DFT results

When a sheet of ordered BiBrCl0.5I1.5 is calculated with PET-MAD-S 1.6+D3(BJ) (machine-learned potential), the mixing energy relative to isostructural Bi2Br3I3 and Bi2Cl3I3 sheets is 0.046 meV/atom.